* Pd<sub>2</sub>Au<sub>2</sub>AgCu<sub>2</sub> in C2/m, (001)-oriented surface, film thickness 11.8 Å: HSEsol density of states within about 0.2 eV of the Fermi energy 0.226 states/eV per atom
* PtCu<sub>2</sub>Al in C2/m, (010)-oriented surface, film thickness 8.3 Å: GGA-PBEsol (remark: doubtful) density of states within about 0.2 eV of the Fermi energy 0.398 states/eV per atom
* VMnRuZn in F-43m, (110) surface, 8.3 Å film: r²SCAN+rVV10 (remark: doubtful) density of states within about 0.2 eV of the Fermi energy 0.611 states/eV per atom, spin polarisation near the Fermi level -22.64 %, largest on-site spin moment 4.004 Bohr magnetons
* Fe<sub>6</sub>Co, (11-20)-oriented slab, t<sub>film</sub> ≈ 10 Å, surface ∥ parent {321}_cubic: r2SCAN meta-GGA density of states within about 0.2 eV of the Fermi energy 0.589 states/eV per atom, spin polarisation near the Fermi level -54.95 %, largest on-site spin moment 3.060 Bohr magnetons